Task: estimate the PBEsol result for Ruddlesden-Popper Sr3Hf2O7 ((001) film at +2% biaxial strain, space group Cmc21, the ideal Ruddlesden-Popper cell's axes a ≤ b) (remark: not checked against measurements).
Answer: average polar displacement of Hf along a 0.026 Å, mean Hf polar displacement along the b axis 0.026 Å and average Hf polar off-centering along c 0.000 Å